Calculated properties

When hydrogen transfer to the surface (C2H5* → C2H4* + H*) on θ-CuAl2(001) with Al termination and an initial N adatom density of 10.9 nm⁻² (lateral cell area: 1.46 nm²) is calculated with rev-vdW-DF2 (remark: this method missed its lab check on clean surfaces' barriers; the surface itself rearranges; may include a further rebuilding of the surface), the energy barrier for the surface reaction from the adsorbed initial state is 1.45 eV, the reverse activation energy relative to the separately adsorbed products is 0.43 eV and the transition-state destabilisation relative to the clean surface, both energies referenced to the gas (positive = less stable) is 0.46 eV.

When the etch step (*O)3SiF + CF2(g) → (*O)2SiF-CF2-*O (CF2 inserting into the Si-O back bond) on F-terminated α-cristobalite SiO2(101) (4.9 F nm⁻²) (1.63 nm² slab model) is calculated with r2SCAN+rVV10 (remark: charges from the smooth valence density), the atoms-in-molecules charge on the reacting silicon atom in the transition structure is 3.23 e, the atoms-in-molecules charge on the reacting oxygen atom in the transition structure is -1.41 e and the atoms-in-molecules charge on the reacting carbon atom in the transition structure is 1.17 e.

We ran ωB97M-V/SMD//B3LYP-D4 with no outer waters on [Ag(C2H3N3)(H2O)2]+ (solvent: water) (distorted T-shaped, singlet, ligand bound by 1 ring N, protonated at ring N; ligand, in any protonation state: 1,2,4-triazole) and found that its IAO-derived charge on the silver atom is 0.73 e, its intrinsic atomic orbital charge on the 1,2,4-triazole ligand is 0.15 e, its average H2O ligand charge (IAO) is 0.06 e and its most positive IAO partial charge among the hydrogen atoms is 0.434 e.

We ran r2SCAN+rVV10 on isolated V atom on a suspended pristine 1T-HfS2 monolayer (TS for passing through the sheet) (remark: the saddle is unconfirmed; an electronic state is unsure) and found that its distance from the sheet's mid-plane is 0.09 Å, its Bader charge of V is 1.04 e, its Hirshfeld moment on V is 1.77 Bohr magnetons, its net magnetic moment (spin) is 3 Bohr magnetons, its nearest-neighbor V–S distance is 2.42 Å and its nearest-neighbor V–Hf distance is 2.57 Å.

When FeSi-type RhSn is calculated with r2SCAN + Boltzmann transport with electron-phonon scattering (remark: this method missed its lab check on Hall coefficients for a constant mean free path; may not be converged), the low-field ordinary Hall constant at 295 K (positive if hole-like) is -1.10 ×10⁻¹⁰ m³/C and the lattice-scattering-limited Hall mobility at 295 K is 2.3 cm²/Vs.

We ran a mean-field microkinetic model on optB88-vdW//rev-vdW-DF2 (worse than guessing on published processes) on thermal ALD of RuSi using [RuCl2(CO)3]2 followed by Si3H8 on Ru/Si-terminated CsCl-type RuSi(110) (doses: 10 Pa for 2 s then 100 Pa for 10 s, with 5 s purges) (remark: this model missed its lab check; growth from the precursor alone may be false; the model has no sink for the precursor's carbon, so any that stays limits growth; some by-products' volatility is assumed; unlimited, CVD-like growth from an endless supply of gas, off the film's composition; the amount may depend on the film's assumed reach) and found that its net Ru gain per ALD cycle at a substrate temperature of 400 °C is 70 atoms/nm² and its net Si gain per ALD cycle at a substrate temperature of 400 °C is 100 atoms/nm².

We ran r2SCAN on PBEsol geometries on Fe solute substituting for Al at the edge dislocation with Burgers vector 1/2⟨110⟩ in aluminium in Fm-3m (Burgers vector b = 1/2⟨110⟩, ξ = ⟨112⟩, glide on (111), linear defect density of 1 per 9.8 Å) (remark: this method missed its lab check; relaxed with another moment than this method's) and found that its binding energy to the dislocation (positive = attractive) is 0.19 eV.

When gaseous [LaH3]2 is calculated with PBE0-D3(BJ), the total dipole moment is 0.01 D, the HOMO level is -6.38 eV, the computed HOMO-LUMO energy gap is 4.59 eV, the zero-point vibrational energy is 86.0 kJ mol⁻¹, the standard absolute molar entropy, 298 K is 311 J/(mol K) and the ω of the strongest IR band (harmonic) is 1271 cm^-1.

When bis(cyclopentadienyl)ruthenium adsorbed on a full inhibitor layer of acetylacetone (enol) (bound by Hacac → C5H7O2* + ½ H2; 2.7 per nm²) on bare Cu(111) (1.48 nm² cell, gas at 10 Pa) is calculated with transition-state theory on optB88-vdW//r2SCAN+rVV10 (remark: not checked against measurements; the inhibitors move aside, over an unknown barrier; with estimated vibrations), the log₁₀ of the equilibrium fractional surface coverage of the undissociated molecule at 250 °C, reactions excluded is -6.8.

We ran HSE06 on the complex formed by Ge substituting for Si and a vacancy on the N sublattice (Ge_Si–V_N) in beta-trisilicon tetranitride in P63/m (N site type: 3 × Si at mean 1.74 Å, spin polarization 1 μB at q = -2 and 0 μB at q = -3, metastable minimum used for q = -2) (remark: it has rearranged away from the named sites; such values missed their lab check) and found that its Franck–Condon shift dFC in charge state -2, from the geometry of charge state -3 is 1.04 eV, its SHR in charge state -2, from the geometry of charge state -3 is 27, its effective vibrational energy ħΩ of the charge -2 state along the -2/-3 configuration coordinate is 33 meV, its Franck–Condon shift dFC in charge state -3, from the geometry of charge state -2 is 1.06 eV, its SHR in charge state -3, from the geometry of charge state -2 is 27 and its effective vibrational energy ħΩ of the charge -3 state along the -2/-3 configuration coordinate is 34 meV.

We ran binary-encounter-Bethe (BEB) theory on Hartree-Fock orbitals with an ωB97M-V threshold on gaseous InCl2(OMe) (name: dichloro(methoxo)indium) (remark: not checked against measurements) and found that its total electron impact ionisation cross-section at 12 eV is 0.301 Å², its total electron impact ionisation cross-section at 15 eV is 1.66 Å², its total electron impact ionisation cross-section at 20 eV is 4.76 Å², its total electron impact ionisation cross-section at 30 eV is 9.04 Å², its total electron impact ionisation cross-section at 50 eV is 12.9 Å² and its total electron impact ionisation cross-section at 70 eV is 13.9 Å².

When Al3Cu2 in P-3m1 (cell and coordinates from the r²SCAN meta-GGA) is calculated with PBEsol + Boltzmann transport with a constant mean free path (remark: the same calculation in r2SCAN missed its lab check), the ordinary Hall coefficient R0 at 295 K in a weak field parallel to a (negative for electron-like carriers) is 1.97 ×10⁻¹⁰ m³/C, the RH (ordinary, B → 0, B ∥ c, T = 295 K, negative if electron-like) is 1.63 ×10⁻¹⁰ m³/C and the ordinary Hall coefficient R0 in the weak-field limit at 295 K, averaged over directions (negative for electron-like carriers) is 1.86 ×10⁻¹⁰ m³/C.

We ran r2SCAN+rVV10 on Gd-doped monoclinic ZrO2 (P21/c) with Gd on 6.25% of cation sites and charge-compensating vacancies on 1.56% of O sites (polar-phase (001) in-plane lattice, ε∥ = +2%, this phase in its lowest-energy epitaxial orientation, single quasirandom Zr30Gd2O63 supercell) (remark: not checked against measurements) and found that its minimum pseudocubic lattice parameter is 5.186 Å, its median of the three pseudocubic lattice parameters is 5.190 Å and its longest cell edge in the pseudocubic setting is 5.382 Å.

When Be2Hf in P6/mmm is calculated with r2SCAN (remark: not checked against measurements; the lattice has imaginary phonons at 295 K in one or more functionals), the Hf s-orbital share of the PDOS at EF is 1 %, the Hf p-orbital share of the PDOS at EF is 3 %, the percentage Hf d character of the projected density of states at the Fermi level is 72 %, the Be s-orbital share of the PDOS at EF is 2 % and the Be p-orbital share of the PDOS at EF is 22 %.

We ran B2GP-PLYP-D3(BJ)//ωB97X-D3(BJ) on gaseous PCl2(NEt2) (name: dichloro(diethylamino)phosphine) (remark: not checked against measurements) and found that its ionization energy without geometry relaxation is 9.08 eV, its EA_adiab is 0.82 eV and its VDE (anion) is 3.05 eV.

When the reaction chain-C6* → 2 CCC* on Ni/Si-terminated NiSi(111) (chain-C6: a chain of bare carbon atoms) is calculated with harmonic transition-state theory on r2SCAN+rVV10//rev-vdW-DF2 (remark: the same calculation in rev-vdW-DF2 missed its lab check on barriers; the surface itself rearranges; the barrier may be too low, as DFT didn't follow the whole path), the log10(k1/s⁻¹), forward step, T = 200 °C is -3.8, the log10(k1/s⁻¹), forward step, T = 300 °C is -0.7, the log10(k1/s⁻¹), forward step, T = 400 °C is 1.4 and the log10 of the reverse rate constant in s⁻¹ at 300 °C, per site at unit coverages is -7.8.

When the aqueous cleavage of the Si-Ge bond of SiH3-GeH3 (a cluster model of SiGe) by F⁻ (3 further explicit waters, etchant at 1 mol/L, associative path) is calculated with ωB97M-V/SMD//B3LYP-D4 (remark: this method missed its lab check; no saddle was found, so a constrained structure stands in for it), the electronic energy of the second transition state (Si–Ge bond breaking) with respect to the isolated reactants is 9.7 kJ mol⁻¹ and the electronic energy of transition state 3, where the silicon–oxygen bond forms, relative to infinitely separated reactants is 9.7 kJ mol⁻¹.

We ran CCSD(T)//ωB97X-D3(BJ) on the GeF⁻ + F dissociation channel of electron attachment to an isolated GeF2 molecule (remark: not checked against measurements) and found that its thermodynamic threshold (T = 0 K) is 4.70 eV.

We ran HSE06 on complex of one oxygen vacancy and 2 hydrogen atoms near the m-HfO2(001)/a-SiO2 interface (distance to interface 1 = 1.5 Å, in m-HfO2) (remark: one site in one model; the passivant doesn't stay bonded at the defect; its depth differs with its charge) and found that its total spin magnetic moment (q = +4) is 0.00 Bohr magnetons.

We ran r2SCAN on antipolar orthorhombic (Pbca) HfO2 with Sn on 12.5% of the cation sites (stress-free, one quasi-random Hf28Sn4O64 cell) (remark: not checked against measurements) and found that its computed energy band gap (counting any defect levels) is 4.46 eV.

When B-substituted wurtzite Al0.75Sc0.25N (8.33% cation-site substitution) (zero external stress, random alloy modelled by one Al32Sc12B4N48 SQS) is calculated with LDA (remark: the same calculation in r2SCAN+rVV10 missed its lab check), the ε∞,⊥ is 5.30 and the εzz^∞ (z ∥ c) is 5.52.

We ran transition-state theory on PBE0-D3(BJ) on the gas-phase reaction GaH2Br → GaH + HBr (remark: not checked against measurements; the saddle lies below the separated products) and found that its base-10 logarithm of the high-pressure limiting rate constant (in s⁻¹) at 200 °C is -8.2, its base-10 logarithm of the high-pressure limiting rate constant (in s⁻¹) at 300 °C is -4.3 and its base-10 logarithm of the high-pressure limiting rate constant (in s⁻¹) at 400 °C is -1.6.

We ran ωB97M-V//PBE0-D3(BJ) on the gas-phase reaction InEt2(hmds) + HF → InEtF(hmds) + C2H6 (hmds: bis(trimethylsilyl)amido) (remark: not checked against measurements; the barrier from the reactants' complex may be much higher) and found that its ΔH‡ (298 K), one step, relative to separated reactants is 13.9 kJ mol⁻¹, its single-step Gibbs energy of the transition state relative to separated reactants at 298 K and 1 bar is 59 kJ mol⁻¹, its single-step Gibbs energy of the transition state relative to separated reactants at 500 K and 1 bar is 90 kJ mol⁻¹ and its single-step Gibbs energy of the transition state relative to separated reactants at 700 K and 1 bar is 121 kJ mol⁻¹.

When the polar Pca2₁ phase of Hf0.5Zr0.5O2 with 6.25 cat.% C (zero external stress, random alloy modelled by one Hf15Zr15C2O64 SQS) is calculated with r2SCAN (remark: not checked against measurements), the BH is 196 GPa and the GH is 96 GPa.

We ran r2SCAN-D4//ωB97X-D3(BJ) on the gas-phase EI fragmentation pathway RhOBr + e⁻ → RhO + Br⁺ + 2e⁻ (remark: not checked against measurements) and found that its thermodynamic threshold (T = 0 K) is 14.84 eV.

We ran ωB97X-D3(BJ) on gaseous IrHF3 (name: trifluorohydridoiridium) and found that its vibrational zero-point energy is 0.384 eV, its minimum harmonic frequency ω_min is 59 cm^-1 and its harmonic wavenumber of the highest-frequency mode is 2527 cm^-1.

When CH3CC* → CH3C* + C* on Ir(111) is calculated with harmonic transition-state theory on r2SCAN+rVV10//rev-vdW-DF2 (remark: the same calculation in rev-vdW-DF2 missed its lab check on barriers; the saddle has no imaginary mode on a rigid slab; the barrier may be too low, as DFT didn't follow the whole path), the log10(k1/s⁻¹), forward step, T = 200 °C is 5.4, the log10(k1/s⁻¹), forward step, T = 300 °C is 6.7, the log10(k1/s⁻¹), forward step, T = 400 °C is 7.6 and the log10 of the reverse rate constant in s⁻¹ at 300 °C, per site at unit coverages is -0.3.

When an O atom (bonded to 2 In and 2 Zn; 2.98 Å from the defect) at interstitial H (charge +1; as a hydroxyl; nearest metals Zn at 2.4 Å, In at 2.5 Å, Zn at 2.5 Å, In at 2.6 Å and In at 2.6 Å) in amorphous In-Ga-Zn-O (In:Ga:Zn = 4:2:3) is calculated with HSE06 on r2SCAN geometries (remark: such values missed their lab check; a learned potential made the glass), the NQCC C_Q for ¹⁷O is -3.12 MHz.

When a Ti-on-Si antisite (Ti_Si) in titanium disilicide in Fddd (cell axes in order of increasing length a, b, c) is calculated with PBEsol + dilute-defect thermodynamics with r2SCAN vibrations (remark: not checked against measurements), the log10 of the equilibrium defect concentration per lattice site at 400 °C in the stoichiometric crystal is -17.3, the log10 of the equilibrium defect concentration per lattice site at 400 °C with 0.2 at.% excess Si is -32.8 and the log10 of the equilibrium defect concentration per lattice site at 400 °C with 0.2 at.% excess Ti is -2.7.

When the reaction Mg-O + H2O → Mg-OH + H-O of one molecule with one Mg-O bond in MgSiO3 in non-crystalline form (at one 3.04 Å bond picked as typical, with the attacked Mg bonded to 5 O, and the leaving O to 2 Si at angles of 77° and 149° to the bond) is calculated with transition-state theory on r2SCAN+rVV10 (remark: not checked against measurements; a learned potential made the glass; other bonds change too; the search is unsure in glasses with a metal; the attacked bond doesn't fully break; counted from a lower form of the glass; no tunnelling or back reaction), the reaction rate per bond at 400 °C in equilibrium with a gas reservoir at 1 bar (log10 of the value in s⁻¹) is -1.9 and the reaction rate per bond at 900 °C in equilibrium with a gas reservoir at 1 bar (log10 of the value in s⁻¹) is 1.2.

We ran r2SCAN ΔSCF on r2SCAN+rVV10 geometries on a W atom (in C5O5W; bonded to 5 C, and to 2 Mo of the surface) of the adsorbed product of the step W(CO)6 → W(CO)5* + CO* on bare (110)-oriented molybdenum surface (surface coverage 0.89 nm⁻²) (remark: its lab check passed, but had no case like this; its calibration, in a metal, may not carry over; the product may have lower forms; less sure for a transition metal in a compound) and found that its W 4f7/2 core-level binding energy relative to EF (calibrated against one experimental peak) is 31.19 eV.

When GeH4 adsorbed on a free monolayer of MoS2, with one top S in 16 missing (coverage 0.72 per nm², intact) is calculated with r2SCAN+rVV10, the shortest non-bonded adsorbate Ge to surface S distance is 3.90 Å and the largest adsorption-induced change in Ge-H bond length is 0.003 Å.